Simulation summary

Within HSE, a substitutional osmium impurity at the titanium site in tetragonal SrTiO<sub>3</sub> (space group I4/mcm) (charge +2, spin 1, about C1 symmetry, nucleus: O with 1 Os at 1.93 Å, 1 Ti at 2.06 Å and 2 Sr at 2.74 to 2.77 Å, 1.93 Å from the atom with the most spin) (remark: some of the distortion may be the host's own) is found to have a local p-channel spin population (PAW-sphere projection) of 0.114 electrons.